DFT results

Al₃PAs₂ in P3m1 | DFT-PBE | hole mass (harmonic mean over directions): 0.265 m_e
Zr2TiNiSi4 in Pm, -2% biaxial strain in the (010) plane | DFT-PBEsol | lattice constant a: 4.957 Å | lattice constant b: 3.737 Å | lattice constant c: 6.691 Å | density: 5.466 g/cm³ | mean distance to the nearest neighbour: 2.420 Å | shortest distance from Ti to its first shell of neighbours: 2.518 Å